Computed values

Formula; Functional; Remark; Result
In substituting for one Ta atom at a depth of 4.0 Å in Al-terminated Al3Ta(110); rev-vdW-DF2; this method missed its lab check on pure metals; substitution energy E_sub with InH3 gas minus 3/2 H2 as the In reservoir and solid Ta as the Ta reservoir 0.38 eV
substitutional As on the Si site 4.5 Å below the Mo/Si-terminated (110) surface of tetragonal MoSi2; BEEF-vdW on rescaled rev-vdW-DF2 geometries; the same calculation in rev-vdW-DF2 missed its lab check on pure metals; substitution energy E_sub with AsH3 gas minus 3/2 H2 as the As reservoir and solid Si as the Si reservoir 0.19 eV